Calculated properties

We ran r2SCAN+rVV10 on ordered AgInSe<sub>0.5</sub>S<sub>1.5</sub> in C2, no. 5 and found that its shear modulus is 13.0 GPa, its Young's modulus is 36.3 GPa, its Poisson ratio is 0.40, its density is 5.15 g/cm³, its hydrostatic bulk modulus is 58.0 GPa and its universal anisotropy index is 1.2.
We ran r2SCAN+rVV10 on LaYSb in P4/nmm and found that its shear modulus is 31.2 GPa, its Young's modulus is 80.0 GPa, its Poisson ratio is 0.28, its density is 6.23 g/cm³, its hydrostatic bulk modulus is 60.7 GPa and its universal anisotropy index is 0.22.
When Mn<sub>2</sub>FeI<sub>6</sub> in C2/m, no. 12 is calculated with r2SCAN+U+rVV10, the mean electron effective mass is 9.20 electron masses.
When Ba<sub>4</sub>OSe<sub>2</sub>S in Imma, no. 74 is calculated with r2SCAN+rVV10, the mean electron effective mass is 0.46 electron masses.
We ran r2SCAN meta-GGA on Fe<sub>2</sub>RhPd<sub>9</sub> in P4/mmm, no. 123 and found that its volume is 14.5 Å³ per atom.
We ran r2SCAN meta-GGA on Mg<sub>6</sub>RhAg in I4/mmm, no. 139 and found that its resistivity times mean free path along worst axis is 24.2 ×10⁻¹⁶ Ω m².
When LaTiTaGe<sub>2</sub> in I-4m2, no. 119 is calculated with r2SCAN meta-GGA, the net magnetic moment is 0.00 μB per atom.
When CuAs<sub>2</sub>Cl in R3m, no. 160 is calculated with r2SCAN+rVV10, the mean Bader charge (Cu) is 0.62 e, the mean Bader charge (As) is 0.00 e and the mean Bader charge (Cl) is -0.61 e.
We ran r2SCAN meta-GGA on Fe<sub>2</sub>TiAl in P4/mmm, no. 123 and found that its mean Bader charge (Fe) is -1.29 e, its mean Bader charge (Ti) is 1.23 e and its mean Bader charge (Al) is 1.35 e.
We ran r2SCAN meta-GGA on Y<sub>4</sub>Si<sub>2</sub>O<sub>7</sub>S<sub>3</sub> in I4<sub>1</sub>/amd, no. 141 and found that its nearest neighbours (Si–O) is 1.62 Å, its nearest neighbours (Y–O) is 2.28 Å and its nearest neighbours (Y–S) is 2.77 Å.
We ran r2SCAN+rVV10 on AlSbO<sub>3</sub> in P2<sub>1</sub>2<sub>1</sub>2<sub>1</sub>, no. 19 and found that its elastic constant (C11) is 93.0 GPa, its elastic constant (C12) is 28.6 GPa, its elastic constant (C13) is 28.8 GPa, its elastic constant (C22) is 100 GPa, its elastic constant (C23) is 15.8 GPa and its elastic constant (C33) is 32.4 GPa.
When MgCo3Ga2 in P4/mmm is calculated with r2SCAN meta-GGA, the mean Bader basin volume (Mg) is 5.2 Å³, the mean Bader basin volume (Co) is 15.1 Å³ and the mean Bader basin volume (Ga) is 12.2 Å³.
When ordered BaMg<sub>0.5</sub>Zn<sub>1.5</sub>Ag<sub>2</sub> in P-4m2, no. 115 is calculated with r2SCAN meta-GGA, the wavelength (dip in reflectance) is 490 nm and the reflectance (dip in reflectance) is 67 %.
We ran r2SCAN meta-GGA on La<sub>5</sub>Ru<sub>2</sub>Sb in I4/mcm, no. 140 and found that its plasma frequency is 2.22 eV, its rms Fermi velocity is 2.53 ×10⁵ m/s, its resistivity times mean free path is 27.7 ×10⁻¹⁶ Ω m², its lowest plasma frequency is 2.12 eV, its highest plasma frequency is 2.27 eV and its resistivity times mean free path along best axis is 26.8 ×10⁻¹⁶ Ω m².
When Rb<sub>3</sub>LaAc<sub>2</sub>Se<sub>6</sub> in C2/m, no. 12 is calculated with r2SCAN+rVV10, the mean Bader charge (Rb) is 0.79 e, the mean Bader charge (La) is 1.87 e, the mean Bader charge (Ac) is 2.00 e and the mean Bader charge (Se) is -1.38 e.
We ran r2SCAN meta-GGA on TlTcF<sub>6</sub> in R-3m, no. 166 and found that its elastic constant (C11) is 32.5 GPa, its elastic constant (C12) is 22.6 GPa, its elastic constant (C13) is 7.3 GPa, its elastic constant (C33) is 42.6 GPa, its elastic constant (C44) is 4.1 GPa and its elastic constant (C14) is -2.3 GPa.
When Mg<sub>6</sub>AgSn in P-6m2, no. 187 is calculated with r2SCAN meta-GGA, the interband ε2 (3 eV) is 8.1 and the interband ε2 (5 eV) is 1.4.
When Pb2CoTeO6 in P-1 is calculated with r2SCAN+U, the shear modulus is 35.7 GPa, the Young's modulus is 98.6 GPa, the Poisson ratio is 0.38, the density is 8.95 g/cm³, the hydrostatic bulk modulus is 138 GPa and the universal anisotropy index is 2.7. In experiments on Pb2CoTeO6 (cubic, Fm-3m), the density is 8.994 g/cm³ (single crystal, X-ray density from cell).
We ran r2SCAN+U on Ag2CrF7 in C2/c and found that its electrons per atom (filled shells, Ag 4d) is 9.6, its band centre from the valence band top (filled shells, Ag 4d) is -1.68 eV, its electrons per atom (filled shells, Cr 3d) is 3.7, its band centre from the valence band top (filled shells, Cr 3d) is -3.78 eV, its electrons per atom (filled shells, F 2p) is 5.6 and its band centre from the valence band top (filled shells, F 2p) is -3.84 eV.
We ran r2SCAN+U+rVV10 on KCuVBr<sub>5</sub> in C2/c, no. 15 and found that its effective density of valence states at 300 K is 1.6e+19 per cm³, its distance to the next valence band of its spin is 0.07 eV and its distance to the valence top of the other spin is 0.24 eV.
We ran r2SCAN+rVV10 shifted to the HSE06 gap on KBa<sub>4</sub>As<sub>3</sub>O in I4/mcm, no. 140 and found that its refractive index at 589 nm (across c) is 2.97 and its refractive index at 589 nm (along c) is 2.91.
We ran r2SCAN+rVV10 on WMo3Te2Se2S4 in P3m1 and found that its electrons per atom (filled shells, Te 5p) is 4.0, its band centre from the Fermi level (filled shells, Te 5p) is -3.61 eV, its electrons per atom (filled shells, Se 4p) is 4.2, its band centre from the Fermi level (filled shells, Se 4p) is -4.04 eV, its electrons per atom (filled shells, S 3p) is 4.3 and its band centre from the Fermi level (filled shells, S 3p) is -4.64 eV.
We ran r2SCAN meta-GGA on the 193Ir Mössbauer effect in Co<sub>5</sub>Ir<sub>3</sub> in Cmmm, no. 65 and found that its mean isomer shift against Ir metal is 0.51 mm/s.
When WCrAl<sub>2</sub> in P4mm, no. 99 is calculated with r2SCAN meta-GGA, the states at Fermi level with spin-orbit coupling is 0.42 per eV per atom and the cohesive energy with spin-orbit coupling is 4.61 eV/atom.